Calculated properties

Nb2O5 (P21/m), +2.4% uniaxial strain along [100], other dimensions held by LDA => calculated band-gap energy 2.61 eV; vs experimental value: unstrained Nb2O5 (phase not stated): band gap = 3.4 eV (approximate)
TlInS2 (R-3m) by PBE0@PBE => calculated band-gap energy 1.89 eV; vs experimental value: TlInS2 (C2/c): band gap = 2.2 eV (indirect)
Ru4SiGe (P-6m2) by optB86b-vdW => calculated band-gap energy 0.00 eV
W2Mo2SSe7 (No. 8), -0.75% (100) biaxial strain by r2SCAN+rVV10 => calculated band-gap energy 0.89 eV
CoZrH3 (Cmcm), spins ferromagnetic by LDA => calculated band-gap energy 0.00 eV
HfTiO4 (No. 119) by GW (G₀W₀@PBE) => calculated band-gap energy 4.10 eV; vs experimental value: HfTiO4 (orthorhombic, Pbcn): optical gap = 3.42 eV (film, annealed, indirect allowed transition, XPS Hf:Ti 0.38:0.62, optical absorption)
BaMnSn2 (No. 139) by PBEsol => calculated band-gap energy 0.00 eV
Ba3ZrNb2O9 (No. 123) by r2SCAN+rVV10 => calculated band-gap energy 0.00 eV